Calculated properties

elementary step HF(ads) + O(ads) → OH(ads) + F(ads) on Ir(111) / optB88-vdW//rev-vdW-DF2 (remark: the same calculation in rev-vdW-DF2 missed its lab check; the top lies below the separated reactants or products) / reaction barrier referenced to the separately adsorbed reactants 0.12 eV
aqueous cleavage of the Si-Cl bond of Si(OSiH3)(OH)2-Cl (a cluster model of SiO2 with leftover Cl) by HF, explicit solvation by 3 further H2O, 1 mol dm⁻³ etchant, by an associative mechanism / ωB97M-V/SMD//B3LYP-D4 (remark: this method missed its lab check) / gas-phase electronic contribution to the activation free energy at 25 °C -0.4 kJ mol⁻¹ / implicit solvation term in ΔG‡ (25 °C) -14.8 kJ mol⁻¹ / zero-point correction to the Gibbs free energy barrier at 25 °C 5.2 kJ mol⁻¹ / thermal enthalpy correction to ΔG‡ (excluding ZPE) at 25 °C -1.5 kJ mol⁻¹ / −TΔS contribution to ΔG‡ at 25 °C 54.5 kJ mol⁻¹
a-InGaZnO4 model prepared by cooling at 3 K/ps, O atom (bonded to 2 In and 1 Ga; 3.29 Å from the defect) at interstitial H (charge -1; as a hydroxyl; nearest metals Ga at 2.4 Å, Ga at 2.4 Å, In at 2.6 Å, In at 2.7 Å and In at 2.9 Å) / r2SCAN (remark: not checked against measurements; a learned potential made the glass; metals trap two of the electrons, and in HSE06 such forms are almost never as stable as charge +1; without the cell's charged background, about 0.2 eV higher per unit of positive charge; with the core hole its sign may differ) / O 1s XPS binding energy shift (initial-state approximation) referenced to the mean of all O sites in the defect-free film -0.71 eV / initial-state O 1s core-level binding energy shift relative to the same atom in the defect-free structure -0.07 eV
formation of GeH2F(OH) and SH(GeH3) from HF and S(GeH3)(GeH2OH) in aqueous solution, purely implicit solvation in pure water, undissociated molecules at 1 M / r2SCAN-D4/SMD//B3LYP-D4 (remark: checked against only a few measurements; the continuum hydrates HF too weakly) / ΔG_rxn at 25 °C -22.8 kJ mol⁻¹
Si–Ge oxidation by H2O2(aq) in SiGe modeled as the Si(GeH3)(OH)2-GeH3 cluster, 1 M etchant, +3 explicit H2O, multi-step oxidation / PBE0-D3(BJ)/SMD//B3LYP-D4 (remark: this method missed its lab check; the change with temperature is unreliable; ωB97M-V's barriers for Ge and SiGe are far above those from measured etch rates) / log₁₀(k_TST/s⁻¹) per bond (80 °C, [etchant] = 1 M) -1.1
Langmuir–Hinshelwood step RhCl(PF3)2(a) + Al(a) → Rh(PF3)2(a) + AlCl(a) on the Al/Rh-terminated (110) face of RhAl / harmonic transition-state theory on RPBE//rev-vdW-DF2 / base-10 logarithm of the per-site forward rate constant in s⁻¹ at 200 °C and unit coverages 10.3 / base-10 logarithm of the per-site forward rate constant in s⁻¹ at 300 °C and unit coverages 10.7 / base-10 logarithm of the per-site forward rate constant in s⁻¹ at 400 °C and unit coverages 11.0 / 300 °C reverse rate constant per site at unit coverages, log10(k/s⁻¹) -7.2
B2 TiRe, r2SCAN-relaxed structure / LAK / ρ₀λ product (constant mean free path approximation) 6.19 ×10⁻¹⁶ Ω m²
an isolated pair of neutral He and Au atoms, lowest electronic state found, relative to the separate atoms / scalar-relativistic MP2 (remark: not checked against measurements) / interaction energy ΔE_int at 0.8 Å 51.49 eV / interaction energy ΔE_int at 0.9 Å 31.46 eV / interaction energy ΔE_int at 1 Å 19.35 eV / interaction energy ΔE_int at 1.1 Å 11.98 eV / interaction energy ΔE_int at 1.2 Å 7.499 eV / interaction energy ΔE_int at 1.3 Å 4.797 eV
gas-phase oxidative addition IrCp + SiH4 → IrH(SiH3)Cp / PBE0-D3(BJ)//ωB97X-D3(BJ) (remark: the same calculation in ωB97M-V missed its lab check on transition metals' reaction enthalpies; strong spin-orbit coupling is left out) / 298 K reaction enthalpy -302.4 kJ mol⁻¹
the reactant complex of the gas-phase abstraction MoO2Br2 + H → MoO2Br + HBr, doublet / r2SCAN-D4//ωB97X-D3(BJ) (remark: not checked against measurements) / enthalpy change from the free reactants at 298 K -27.7 kJ mol⁻¹
PF3/NiAl(110), Al/Ni-terminated surface, lateral cell area: 0.94 nm² / optB88-vdW//rev-vdW-DF2 (remark: not checked against measurements) / E_ads per adsorbate at 1.1 nm⁻² (average, negative = bound) -1.01 eV / E_ads per adsorbate at 2.1 nm⁻² (average, negative = bound) -1.03 eV / E_ads per adsorbate at 3.2 nm⁻² (average, negative = bound) -1.04 eV / E_ads per adsorbate at 4.3 nm⁻² (average, negative = bound) -1.05 eV / E_ads per adsorbate at 5.3 nm⁻² (average, negative = bound) -0.82 eV
gaseous SFBr, name: bromofluorosulfur / CCSD(T)//ωB97X-D3(BJ) / AIE 9.53 eV
gas-phase dipolar dissociation e⁻ + Te(SiH3)2 → Te(SiH3)⁻ + SiH3⁺ + e⁻ / r2SCAN-D4//ωB97X-D3(BJ) (remark: not checked against measurements) / thermodynamic threshold energy at 0 K 8.53 eV
reaction Pt(CH2CHCH2)2(g) + SiH4(g) → PtSi(s) + 2 CH3CHCH2(g) + H2(g) / rev-vdW-DF2 (remark: this method missed its lab check, putting depositions too far uphill) / reaction energy (electronic) -3.43 eV / Gibbs reaction energy at 200 °C, all gases at 1 bar each -4.09 eV / Gibbs reaction energy at 300 °C, all gases at 1 bar each -4.25 eV / Gibbs reaction energy at 400 °C, all gases at 1 bar each -4.41 eV
aqueous half-reaction [SnF4(H2O)2] + 2 e⁻ ⇌ [SnF4]²⁻ + 2 H2O / r2SCAN-D4/SMD//B3LYP-D4 with no outer waters and a literature proton hydration energy (remark: the same calculation in ωB97M-V/SMD missed its lab check; the method's mean absolute error on like measurements is 0.26 V) / standard redox potential (vs. SHE) -0.30 V
monoclinic HfO2 (space group P2_1/c, no. 14), copper at the hafnium position, spin magnetic moments of 1 and 2 μB in charge states 0 and -1, respectively, metastable in charge state 0 / DD-r2SCAN (remark: the same atoms are lower as another defect; may be a broken-symmetry spin state; the spin is unsure) / generalised configuration coordinate offset ΔQ between the 0 and -1 charge states 3.04 amu^½ Å / peak atomic displacement for the 0/-1 charge-state pair 0.12 Å
NbAs (space group I4_1md, no. 109), freestanding (001) thin film (t = 1.18 nm), 8-atomic-layer asymmetric slab, ordered N adsorption on the Nb-terminated top side at 8.3 × 10¹⁴ atoms/cm², 300 K, conduction along the low-conductance in-plane <100> axis / PBEsol + non-self-consistent spin-orbit coupling on rescaled r2SCAN geometries (remark: not checked against measurements) / width-normalised Sharvin conductance GSh/W 5.23 G₀/nm / conductance per unit cross-section in the ballistic limit 0.347 ×10¹⁵ S/m² / ballistic G/A as a fraction of the bulk value 7.48 / conductivity relative to bulk at the same constant relaxation time 5.64
clean Si0.75Ge0.25(001)-2×1, band of the antisymmetric Si-H stretch of SiH3 bonded to Si (one mode per cell) at the reacting site after the step SiH4(g) → SiH3* + H* (at the two atoms of one dimer (bare Si and bare Si)), 2.4 nm² cell / rev-vdW-DF2 (remark: not checked against measurements; the product may have lower forms) / IR intensity per cell with the field normal to the surface 0.6 km/mol
gaseous SnMe3Br⁻, doublet, anion of: bromotrimethyltin / ωB97X-D3(BJ) / Hirshfeld charge q(Sn) 0.26 e / min. Hirshfeld charge per Me ligand -0.26 e / most positive Hirshfeld partial charge among the CH3 ligands -0.23 e / Hirshfeld charge q(Br) -0.54 e / Sn Hirshfeld spin population 0.55 / lowest integrated Hirshfeld spin density on a single CH3 ligand 0.04
clean ruthenium (0001) surface, reaction HfI4 → HfI3* + I* at a full inhibitor layer of (dimethylamino)trimethylsilane (bound by SiMe3(NMe2) → SiC5H14N* + ½ H2; 1.9 per nm²), 1.57 nm² surface unit cell, gas-phase pressure of 10 Pa / transition-state theory on r2SCAN+rVV10 (remark: not checked against measurements; from a constrained structure, not a true saddle; other bonds change too; the inhibitors move aside, over an unknown barrier; the top may be a constrained point on the way into the layer; with estimated vibrations) / log10 of the backward rate constant (s⁻¹) at 250 °C -18.2
the gas-phase dissociation MnCl3 → MnCl2 + Cl / PBE0-D3(BJ)//ωB97X-D3(BJ) (remark: not checked against measurements) / bond cleavage energy at 0 K 1.74 eV
α-Al2O3 (space group R-3c, no. 167), vacancy–chlorine complex (Vac_{O}–Cl_{O}), charge 0, spin 1/2, about C1 symmetry, nucleus: O with 3 Al at 1.78 to 1.86 Å, 2.56 Å from the atom with the most spin / r2SCAN on HSE06 geometries (remark: in a test radical the isotropic part was over 25% off the all-electron value) / isotropic ¹⁷O hyperfine constant A_iso -77.0 MHz / ¹⁷O anisotropic hfi parameter (A∥ − a)/2 -7.80 MHz
solid Al(C16H27N2)(Me)2 (C16H27N2 has SMILES CC(C)(C)C[N-]c1ccccc1NCC(C)(C)C), molecular solid crystallizing in P-1, primitive cell containing 2 formula units / rev-vdW-DF2 (remark: this method missed its lab check on differences between like compounds; this functional's sublimation energies depend on the pseudopotentials) / static energy of sublimation ΔE_sub, phonons and molecular vibrations excluded 132.2 kJ mol⁻¹ / approximate solid-to-gas enthalpy change at 298 K (static energy change − 2RT) 127.3 kJ mol⁻¹ / negative of the intermolecular lattice energy 137.1 kJ mol⁻¹ / molecular relaxation energy (gas-phase minimum minus isolated molecule at its crystal geometry) -4.9 kJ mol⁻¹
anatase TiO2:Mg,F (1 Mg replacing Ti, 2 F replacing O, 8-formula-unit cell), stress-free Cm structure, most stable atomic arrangement found / r2SCAN+rVV10 (remark: not checked against measurements) / calculated energy gap 2.43 eV
freestanding (110)-oriented ZrO2 thin film 8 cation layers thick, cut from the ferroelectric orthorhombic Pca2_1 phase, c as the polar axis, uptake of 2 H2O per surface in a 37 Å² cell / one-shot HSE06 on r2SCAN+rVV10 orbitals and geometries (remark: not checked against measurements; sensitive to the arrangement of H) / change in ionization potential relative to the bare film (from the bulk VBM, averaged over both surfaces) 0.57 eV
body-centered cubic Mo, molybdenum-vacancy-assisted migration of molybdenum-site tin, path: the lowest for long-range travel / PBEsol / diffusion barrier 1.69 eV
amorphous In-Ga-Zn oxide (In:Ga:Zn = 3:1:1), metal with a share of the trapped electrons at an O vacancy holding one H (charge -1; with two electrons trapped on metals) / HSE06 ΔSCF on r2SCAN geometries (remark: not checked against measurements; a learned potential made the glass; most sites may ionize in a larger cell; some sites include a lasting rearrangement of the glass; most sites are probably less stable than at charge +1) / Ga 2p XPS BE shift variability between sites where the probed atom is Ga (1 SD, n = 5) 0.31 eV / In 3d XPS BE shift variability between sites where the probed atom is In (1 SD, n = 10) 0.29 eV
gaseous CFBr2I⁺, doublet, cation of: dibromofluoroiodomethane / ωB97X-D3(BJ) / F Hirshfeld spin population 0.00 / lowest Hirshfeld spin population on a single Br atom 0.00 / most positive spin population of an individual bromine atom from Hirshfeld analysis 0.34 / I Hirshfeld spin population 0.65
4H-SiC (space group P6_3mc, no. 186), nitrogen at the carbon position, 4H polytype, charge state +1, C_3v symmetry / PBEsol at r2SCAN's lattice / average distance between the defect N atom and 4 neighboring Si atoms 1.908 Å
antiparallel bilayer ZrSe2 sliding from AbC AcB to AbC BaC stacking, in-plane lattice strained -4% along both axes, site letters run upward, cations lowercase and anions uppercase / r2SCAN+rVV10 (remark: this method missed its lab check) / shear soliton width (Frenkel-Kontorova model) 4.72 nm
Si(100)-(2×1), with one H on each dimer atom, etch step (*Si)2(*SiH)SiF + HF(g) → (*Si)2SiF2 + *SiH2 (HF breaking the Si-Si dimer bond; doped with As; As in place of a subsurface Si, two bonds from the site), 1.18 nm² cell / r2SCAN+rVV10 (remark: this method missed its lab check on barriers; a state is metallic, and so sensitive to the k-mesh; for very heavy doping, and the dopant's effect is uncertain by about 0.1 eV) / barrier height ΔE‡ above the adsorbed pre-reaction complex 1.49 eV / relative TS energy (separated reactants = 0) 1.10 eV / energy barrier for the reverse reaction 2.55 eV
bare W(110) substrate, ordered monolayer of the phosphonic acid C6H7O3P (R-PO(OH)2 → RPO3H* + ½ H2, R = phenyl), packing density 4.72 molecules/nm², 2 per supercell / rev-vdW-DF2 (remark: this kind of calculation missed its lab check) / z_max(molecules) − z_max(uncoated surface), excluding H atoms 7.3 Å